DFT results

Calculations on the TiTa2Nb2 (100) surface (C2/m, no. 12) (6.7 Å thin film) with DFT-PBEsol yield a specific surface energy of 2.89 J/m2.
Calculations on the (11-20) surface of PdSn (P63/mmc) (4.1 Å film) with r2SCAN+SOC (remark: doubtful: it includes the strain energy of another functional's geometry) yield a specific surface energy of 0.95 J/m2.